Computed values

| formula | space group | theory | remark | result |
|---|---|---|---|---|
| Ba3Be3As2PH3 | R3 | PET-OMAD-S (machine-learned potential) | - | shear modulus (Hill average) 43.48 GPa; Young's modulus (Hill average) 103.9 GPa; highest zone-centre vibration of the computed cell 1495 cm⁻¹; energy of mixing from BaBePH and BaBeAsH in the P3m1 structure -0.753 meV/atom; Poisson's ratio (Hill average) 0.195; longitudinal speed of sound in a polycrystal 4.827 km/s |
| monoclinic Pd3PtPb4 | Pm, monoclinic | PET-MAD-S 1.6 (machine-learned potential) | - | shear modulus (Hill average) 20.35 GPa; Young's modulus (Hill average) 56.38 GPa; Poisson's ratio (Hill average) 0.385; longitudinal speed of sound in a polycrystal 2.886 km/s; transverse speed of sound in a polycrystal 1.246 km/s; elastic Debye temperature 151.3 K |
| cubic TaNb3Co4Ge4 | P-43m, cubic | SevenNet-0 (machine-learned potential) | - | shear modulus (Hill average) 29.33 GPa; Young's modulus (Hill average) 82.69 GPa; highest zone-centre vibration of the computed cell 223.5 cm⁻¹; energy of mixing from NbCoGe and TaCoGe in the F-43m structure -1.769 meV/atom; Poisson's ratio (Hill average) 0.410; longitudinal speed of sound in a polycrystal 4.736 km/s |
| YSc2Rh3Ni3In3 | Imm2 | SevenNet-l3i5 (machine-learned potential) | - | shear modulus (Hill average) 32.20 GPa; Young's modulus (Hill average) 88.77 GPa; highest zone-centre vibration of the computed cell 199.9 cm⁻¹; Poisson's ratio (Hill average) 0.379; longitudinal speed of sound in a polycrystal 4.462 km/s; transverse speed of sound in a polycrystal 1.973 km/s |
| cubic ZrAgGa | F-43m, cubic | PBEsol | - | shear modulus (Hill average) 41.31 GPa; Young's modulus (Hill average) 110.4 GPa; elastic constant C11 150.9 GPa; elastic constant C12 93.75 GPa; elastic constant C44 52.90 GPa; Poisson's ratio (Hill average) 0.337 |
| trigonal Ti2Sn3S7Se3 | P3m1, trigonal | PET-OMAD-S+D3(BJ) (machine-learned potential) | - | shear modulus (Hill average) 29.42 GPa; Young's modulus (Hill average) 73.15 GPa; elastic constant C11 133.4 GPa; elastic constant C12 37.81 GPa; elastic constant C13 19.48 GPa; elastic constant C33 54.12 GPa |
| Zr2NiSi | P21/m | MACE-MPA-0 (machine-learned potential) | - | shear modulus (Hill average) 46.11 GPa; Young's modulus (Hill average) 123.2 GPa; Poisson's ratio (Hill average) 0.336; longitudinal speed of sound in a polycrystal 5.402 km/s; transverse speed of sound in a polycrystal 2.688 km/s; elastic Debye temperature 345.8 K |
| Ag2InAlO2Se2 | P1 | MACE-MPA-0 (machine-learned potential) | - | shear modulus (Hill average) 14.18 GPa; Young's modulus (Hill average) 37.33 GPa; Poisson's ratio (Hill average) 0.316; longitudinal speed of sound in a polycrystal 3.130 km/s; transverse speed of sound in a polycrystal 1.623 km/s; elastic Debye temperature 195.7 K |
| Rh4NiIrAl6 | I4/mmm | PET-OMat-S (machine-learned potential) | - | shear modulus (Hill average) 76.10 GPa; Young's modulus (Hill average) 201.2 GPa; elastic constant C11 310.9 GPa; elastic constant C12 92.59 GPa; elastic constant C13 161.9 GPa; elastic constant C33 239.7 GPa |
| orthorhombic Ir2AgZn3 | Cmmm, orthorhombic | PET-OMAD-S (machine-learned potential) | - | shear modulus (Hill average) 64.55 GPa; Young's modulus (Hill average) 173.0 GPa; Poisson's ratio (Hill average) 0.340; longitudinal speed of sound in a polycrystal 4.397 km/s; transverse speed of sound in a polycrystal 2.163 km/s; elastic Debye temperature 301.4 K |
| HfSnO4 | P21/m | r²SCAN | - | shear modulus (Hill average) 67.96 GPa; Young's modulus (Hill average) 179.4 GPa; Poisson's ratio (Hill average) 0.320; longitudinal speed of sound in a polycrystal 5.427 km/s; transverse speed of sound in a polycrystal 2.793 km/s |
| orthorhombic HfSiC2 | Pmc2_1, orthorhombic | SevenNet-0 (machine-learned potential) | doubtful: the cell is unstable against strain in DFT | shear modulus (Hill average) 52.73 GPa; Young's modulus (Hill average) 143.8 GPa; Poisson's ratio (Hill average) 0.363; longitudinal speed of sound in a polycrystal 5.734 km/s; transverse speed of sound in a polycrystal 2.655 km/s; elastic Debye temperature 380.6 K |